We ran r2SCAN+rVV10 on SrBiSe2F [P4/nmm] and found that its Sr–F nearest-neighbor distance is 2.49 Å and its Bi–Se nearest-neighbor distance is 2.62 Å. When wurtz-kesterite Li2ZnSnS4 is calculated with r2SCAN meta-GGA, the Zn–S nearest-neighbor distance is 2.33 Å, the Sn–S nearest-neighbor distance is 2.40 Å and the Li–S nearest-neighbor distance is 2.42 Å. We ran r2SCAN meta-GGA on trigonal LaF3 and found that its La–F nearest-neighbor distance is 2.42 Å. We ran r2SCAN+rVV10 on orthorhombic Ba2LaInS5 (barium lanthanum indium sulfide) [Cmc2_1, orthorhombic] and found that its In–S nearest-neighbor distance is 2.41 Å, its La–S nearest-neighbor distance is 2.78 Å and its Ba–S nearest-neighbor distance is 3.15 Å.